Computed values

crystal & space group & functional & resistivity times mean free path along worst axis [×10⁻¹⁶ Ω m²] \\
\hline
Ni2AuIn & I-4m2 & r2SCAN meta-GGA & 12.7 \\